formula, space group, theory, lowest zone-centre optic mode frequency (negative when imaginary) [cm-1]
Nb4Se5STe2, P1, rVV10, 69.15
Cu₂Zr, "Cmcm, no. 63", DFT-PBEsol, 59.00